Simulation summary

With r2SCAN+rVV10//rev-vdW-DF2, we obtain for the surface reaction RuCl₂(CO)₃_ads → RuCl(CO)₃_ads + Cl_ads on Ru(0001) with 23.6 × 10¹⁴ cm⁻² of preadsorbed B (supercell area of 1.02 nm²) (remark: the same calculation in rev-vdW-DF2 missed its lab check on clean surfaces' barriers; the surface itself rearranges; the layer has a lower arrangement that the search missed; the saddle has no imaginary mode on a rigid slab; the search may have missed a lower arrangement of the layer; further bonds break past the saddle) an activation barrier from the adsorbed reactant of 0.32 eV. With ωB97X-D3(BJ), we obtain for gaseous W(PF3)4⁺ (doublet, cation of: tetrakis(trifluorophosphine)tungsten) a shortest W-P distance (center to ligand) of 2.299 Å, a longest W-P distance (center to ligand) of 2.389 Å, a smallest P-W-P angle of 86 degrees and a largest P-W-P angle of 178 degrees. With RPBE, we obtain for a single Mo adatom on TiN(111), with a full layer of NH in the places of the next N (remark: the same calculation in r2SCAN+rVV10 missed its lab check on barriers; the adatom is metastable, as it's lower once it enters or rearranges the surface; it may sink or react before it hops; it has partly or wholly broken a bond of the surface; an idealized termination) a hopping diffusion barrier in the easiest direction of 1.513 eV. With PBEsol on rescaled r2SCAN geometries, we obtain for an additional F atom in a-Ta₅₀N₃₂O₁₈ (single periodic cell, highest barrier point of the easiest cell-spanning diffusion path, surrounded by Ta at 1.99 Å, Ta at 2.12 Å, N at 2.28 Å, static energies without ZPE) (remark: not checked against measurements; for H in metallic glasses such barriers are mostly above the measured ones; a learned potential made the glass) an activation energy of permeation (per atom, from F2 gas) of -1.23 eV and an activation energy of diffusion of 2.51 eV. With r2SCAN + one-dimensional multiphonon theory with HSE06 coupling, we obtain for Ni on Ti's site in tetragonal SrTiO3 in I4/mcm (net spin 1 μB at charge -1 and 2 μB at charge -2) (remark: one charge is never the lowest (negative U); depends on the cell's size; may include a distortion of the host itself; other routes probably dominate; such values missed their lab check badly, and real capture can be far faster) a direct multiphonon capture cross-section at 300 K (hole capture at charge -2) of 3.1e-15 cm². Calculations on the etch step (*NH)2(*O)SiF + HF(g) + HF(g) → (*NH)2SiF2 + *OH + HF(g) (HF breaking the Si-O back bond, with a second HF as the proton's relay; NH in place of two of the site's O neighbours) on (101) surface of α-cristobalite SiO₂ with a single-silanol density of 4.9 nm⁻² (cell area 1.63 nm²) with r2SCAN+rVV10 yield a change in the cell's outward dipole (after the step, with any gaseous product gone, from the surface before the step) of 0.20 e Å. With HISS, we obtain for an O vacancy with added 2 H near the interface of HfO2 on GaN(0001) (0.8 Å into the amorphous HfO2 from interface 1, the Ga face, (0001), of GaN against HfO2) (remark: one site in one model; includes a wider rearrangement of the stack; not checked against measurements) a binding energy (positive if bound) relative to 2 free H atoms (charge 0 before and after) of 4.96 eV and a binding energy (positive if bound) relative to 2 free H atoms (Fermi level at the CBM of GaN) of 4.96 eV. Calculations on InAlP2 (P-4m2) with Ge on 1.56% of the P sites (3.4×10²⁰ cm⁻³) (ordered alloy, periodic array of neutral dopants, at the undoped r2SCAN lattice, no spin-orbit coupling) with r2SCAN (remark: not checked against measurements) yield a magnetic moment per dopant of 0.99 μB, a magnetic moment on Ge of 0.19 μB and a magnetic moment on Ge's neighbors of 0.11 μB. Calculations on the gas-phase protonolysis TS for SiF(OH)₃ + H₂O → Si(OH)₄ + HF (singlet reaction channel) with ωB97X-D3(BJ) yield a H-F distance (forming bond) of 1.34 Å and a H-F Mayer bond order (forming bond) of 0.28. Calculations on a Si dangling bond (backed by three C) with added S near the interface of nitrided SiO2 on the polar faces of 4H-SiC (0.7 Å into the 4H-SiC from interface 1, the Si face, (0001), of 4H-SiC against nitrided SiO2) with r2SCAN (remark: one site in one model; the site was built around H, so may be tight; a lower structure may be missing; its depth differs with its charge; not checked against measurements) yield a binding energy (positive if bound) relative to a free S atom (charge 0 before and after) of 3.42 eV, a binding energy (positive if bound) relative to a free S atom (charge -1 before and after) of 4.66 eV, a binding energy (positive if bound) relative to a free S atom (Fermi level at mid-gap of 4H-SiC) of 3.52 eV and a binding energy (positive if bound) relative to a free S atom (Fermi level at the CBM of 4H-SiC) of 4.66 eV. With r2SCAN, we obtain for H at an interstitial site in amorphous Sn-Zn oxide (Sn:Zn = 1:1 at. ratio) (in charge state +1, bonded as H–O(Zn)3 with O–Zn distances 1.99, 2.00, 2.17 Å, next O 1.73 Å from H) (remark: a learned potential made the glass; this method's wavenumbers just missed their lab check) a harmonic O-H stretch wavenumber of 3337 cm-1, a O-H bond length of 0.983 Å and a Bader charge of H of 0.60 e. Calculations on the C_As-C_As associate in cubic AsB in No. 216 (charge 0, Cs symmetry, atom: the defect's C with the longer distance to its nearest B, with 3 B as neighbours) with r2SCAN (remark: the structure may be metastable in r2SCAN; a nearby empty level may soften the modes too much; further local modes may be missing) yield a single-atom (Einstein) wavenumber (stiffest axis, with all other atoms held) of 734 cm-1, a single-atom (Einstein) wavenumber (middle axis, with all other atoms held) of 725 cm-1 and a single-atom (Einstein) wavenumber (softest axis, with all other atoms held) of 538 cm-1. With PBEsol ΔSCF on r2SCAN geometries, we obtain for the Ge_Al-Hf_Al associate in wurtzite AlN in No. 186 (charge 0, atom: Hf with 4 N at 2.00 to 2.11 Å, part of the defect) (remark: such values missed their lab check, which had only other elements; the frozen core may make Hf's shifts 10 to 20% too large) a core-level Hf 4f binding-energy shift (relative to Hf on Al's site at charge +1) of -0.92 eV. Calculations on the reaction MoHCp2* → MoH(Cp)* + (Cp)* on Mo/Si-terminated tetragonal MoSi2(110) with rev-vdW-DF2 yield a Mo-C distance in the transition state (breaking bond) of 2.96 Å, a magnitude of the transition state's imaginary frequency (rigid slab) of 118 cm-1, a net Bader charge on the adsorbate in the transition state of -0.46 e and a zero-point correction to the forward barrier of -0.01 eV. With transition-state theory on PBEsol, we obtain for an isolated In atom adsorbed on diamond(111) capped by a full monolayer of H, one per top C atom (remark: the same calculation in r2SCAN+rVV10 missed its lab check on barriers; a barrier under about 0.01 eV isn't resolved; the prefactor is assumed, and may be tenfold off; only a scale, as the barrier is under 3 kT) a rate per path of hopping in the easiest direction (25 °C) of 4.9e+12 s⁻¹, a rate per path of hopping in the easiest direction (100 °C) of 6.5e+12 s⁻¹, a rate per path of hopping in the easiest direction (250 °C) of 9.5e+12 s⁻¹ and a rate per path of hopping in the easiest direction (400 °C) of 1.3e+13 s⁻¹. With HSE06 on r2SCAN geometries, we obtain for interstitial oxygen at an a-type threading edge dislocation (TED) in CSi in No. 186 (4H polytype, b = 1/3⟨11-20⟩, line direction [0001], slip plane (1-100), lowest-energy core found, defect spacing 10.1 Å along the line) (remark: the same calculation in r2SCAN missed its lab check in Si; the clean core has a lower form, which was corrected for; may not be converged with the cell's size; a better reconstructed core would probably bind less) a binding energy to the dislocation (positive if they attract, Fermi level 0.97 eV above the valence band) of 7.42 eV and a binding energy to the dislocation (positive if they attract, Fermi level 1.89 eV above the valence band) of 6.46 eV. With LDA, we obtain for polar orthorhombic (Pca21) Hf0.5Zr0.5O2 with N on 3.12% of the anion sites and compensating vacancies on 1.56% of the O sites ((001) film at -2% biaxial strain, one quasi-random Hf16Zr16O61N2 cell, uniform polarization reversal with oxygen crossing the cation planes, through Pbcm) (remark: the same calculation in r2SCAN+rVV10 missed its lab check; real films switch at far lower fields) an intrinsic coercive field from the path's steepest slope (forward) of 20.6 MV/cm and an intrinsic coercive field from the path's steepest slope (backward) of 20.8 MV/cm. Calculations on a bilayer of boron phosphide on MoSSe (Se-Mo-S from the bottom) with its upper layer shifted 1/6 of the cell's long diagonal from AbA Ac stacking (sites lettered from the bottom, anions in capitals, strained to a common lattice, AbA Ba is at 1/3) with r2SCAN+rVV10 (remark: not checked against measurements) yield an energy relative to AbA Ba stacking of 12.52 meV per unit cell, an interlayer spacing between the facing atomic planes of 3.620 Å and an electrostatic potential step (vacuum above minus below) of -605.8 mV. With LAK ΔSCF on r2SCAN geometries, we obtain for an O atom (neighbours Zn at 1.91 Å (which has 4 O), Ga at 1.93 Å (5 O), In at 2.06 Å (5 O); 3.18 Å from the defect) at an O vacancy with one H 2.3 Å away (charge -1; as H on metal; the missing O was bonded to 3 In and 1 Ga; the metals nearest to the vacant site are In at 1.9 Å, In at 1.9 Å, Ga at 2.1 Å, In at 2.6 Å and Ga at 3.6 Å) in a-InGaZnO₄ (remark: not checked against measurements; a learned potential made the glass; it may ionize in a larger cell; metals trap two of the electrons, and in HSE06 such forms are almost never as stable as charge +1; without the cell's charged background, about 0.2 eV higher per unit of positive charge) a core-level O 1s binding-energy shift (relative to its element's mean in the defect-free film) of -0.46 eV. Calculations on atomic Al adsorbed on Al/Cu-terminated θ-CuAl2(101) with rev-vdW-DF2 yield a net Bader charge on the adsorbate of 0.23 e, a work function change on adsorption (one adsorbate per 1.41 nm²) of -0.10 eV and a highest harmonic wavenumber of the adsorbate of 235 cm-1. Calculations on the reaction H2O(g) + C2H5* → OH* + C2H6(g) (exchange with a surface group; the molecule's H atom bonds to the surface group's C atom, and the rest of the molecule stays on the surface) at a surface Ga atom on otherwise clean GaN(11-20) (a neighbouring N bears H, 1.14 nm² cell) with r2SCAN+rVV10 yield a Bader charge of the reacting C atom at the transition state of -0.62 e, a Bader charge of the reacting O atom at the transition state of -1.21 e and a Bader charge of the reacting H atom at the transition state of 0.43 e. Calculations on Zn diffusion in bulk Cu with r2SCAN (remark: this method missed its lab check) yield a migration barrier of the pair of substitutional Zn and a vacancy on Cu sites of 0.81 eV. With HSE06 ΔSCF on r2SCAN geometries, we obtain for an In atom (with a share of the trapped electrons; neighbours O at 2.06, 2.21 and 2.33 Å; nearest metal Ga at 2.70 Å; 2.45 Å from the defect) at interstitial H (charge -1; as a hydroxyl; nearest metals Zn at 2.3 Å, Zn at 2.4 Å, In at 2.4 Å, Zn at 2.5 Å and Ga at 3.3 Å) in amorphous mixed oxide of indium, gallium and zinc in the atomic proportions 2:1:2 (remark: not checked against measurements; a learned potential made the glass; it may ionize in a larger cell; metals trap two of the electrons, and in HSE06 such forms are almost never as stable as charge +1; without the cell's charged background, about 0.2 eV higher per unit of positive charge) a core-level In 3d binding-energy shift (relative to its element's mean in the defect-free film) of -0.66 eV. Calculations on Hf on Ga's site in zinc-blende GaP in F-43m (charge -1, spin 1, about C3v symmetry, nucleus: Ga with 4 P at 2.34 to 2.37 Å, 3.91 Å from the atom with the most spin, mean of 3 alike) with DD-PBE0 on HSE06 geometries (remark: the isotropic part lacks core polarization) yield an isotropic ⁶⁹Ga hyperfine coupling a of 134 MHz and an axial ⁶⁹Ga hyperfine coupling b (A∥ = a + 2b) of 1.33 MHz. With r2SCAN with HSE06 band edges, we obtain for Pdᵢ in ordered Mg₀.₂₅Zn₀.₇₅Se in No. 215 (atomically ordered alloy, growth limit most favourable to defect formation, palladium chemical potential of -0.17 eV measured from the element) (remark: a lower state may be missing; not checked against measurements) a formation energy with Fermi level at valence band top (charge +2) of 0.51 eV, a formation energy with Fermi level at valence band top (charge +1) of 0.72 eV, a formation energy with Fermi level at valence band top (charge 0) of 1.55 eV, a formation energy with Fermi level at valence band top (charge -1) of 5.02 eV and a formation energy with Fermi level in mid gap of 1.55 eV. With HSE06, we obtain for the La_Al-V_O associate in sapphire (Al₂O₃) (spin state with total moment 0 μB for defect charge +2 and 1 μB for defect charge +1, metastable form of the defect at charge +2) (remark: such values missed their lab check) an emission width at 0 K (electron capture at charge +2) of 0.68 eV and an emission width at 0 K (hole capture at charge +1) of 0.68 eV. Calculations on the reaction GaCl3(g) → GaCl2* + Cl* (dissociative adsorption; GaCl2 goes to the In adatom and Cl to the N rest atom) at an adatom and the nearest rest atom (bare In and bare N) on clean InN(000-1)-(2×2) surface with In adatoms (1.30 nm² supercell) with RPBE//r2SCAN+rVV10 (remark: r2SCAN+rVV10 missed its lab check on barriers; a higher saddle may lie on the way; a spin crossing wasn't calculated) yield an activation barrier (from the adsorbed state) of 3.24 eV, a transition-state energy (relative to the separated reactants) of 0.53 eV and a reverse barrier of 0.64 eV. Calculations on one Sb adatom at the triangular-microfaceted B step of the Rh(111) surface with RPBE (remark: the same calculation in r2SCAN+rVV10 missed its lab check on barriers) yield a hopping barrier on the upper terrace of 0.224 eV, a hopping barrier along the step's foot of 0.547 eV, a barrier for descending the step by a hop, from its upper edge of 0.620 eV, a Ehrlich-Schwoebel barrier by a hop (descent saddle less terrace saddle) of 0.487 eV, a barrier for descending the step by exchange, from its upper edge of 0.492 eV and a Ehrlich-Schwoebel barrier by exchange (descent saddle less terrace saddle) of 0.358 eV. With LAK with a full core hole on r2SCAN geometries, we obtain for an O atom (neighbours Ga at 1.89 Å (which has 4 O), Zn at 2.05 Å (5 O), Ga at 2.08 Å (5 O), In at 2.14 Å (5 O)) in amorphous mixed oxide of indium, gallium and zinc in the atomic proportions 3:2:1 (defect-free, melt-quenched sample 5, broadened by 1 eV, energy scale aligned to the experimental peak of ZnO) (remark: such values missed their lab check; a learned potential made the glass) an onset of the O K-edge absorption (where the cross-section reaches 0.25 Mb) of 532.67 eV, a centroid of the O K-edge absorption (over 528 to 548 eV) of 538.48 eV, a peak energy of the O K-edge absorption (1st of 2 peaks) of 534.7 eV and a peak energy of the O K-edge absorption (2nd of 2 peaks) of 537.7 eV. Calculations on an O interstitial defect near the Al₂SiO₅–GaN(0001) interface (3.1 Å into the amorphous Al2SiO5 from interface 2, the N face, (000-1), of GaN against Al2SiO5, bonded to 1 Al + 1 O at charge +1, bonded to 1 Al + 1 Si at charge -2) with HISS (remark: one site in one model; includes a wider rearrangement of the stack; the defect moves or rebonds away from this site; the same calculation in HSE06 missed its lab check) yield an effective correlation energy U (charge -1) of -0.26 eV. Calculations on B trapped at a vacancy of Mo in MoN in Pnma (B next to 3 N) with r2SCAN (remark: not checked against measurements) yield a binding energy of interstitial B to the vacancy (positive if they attract, without zero-point energy) of 2.64 eV and a binding energy of interstitial B to the vacancy (positive if they attract, with zero-point energy) of 2.63 eV. Calculations on Ir_Zr in monoclinic O₂Zr in No. 14 (spin state with total moment 1 μB for defect charge -4 and 0 μB for defect charge -5) with HSE06 (remark: it has rearranged away from the named sites; one charge is never the lowest (negative U); such energies were too low in their lab check) yield a vertical photoionization energy (electron release from charge -5) of 1.96 eV.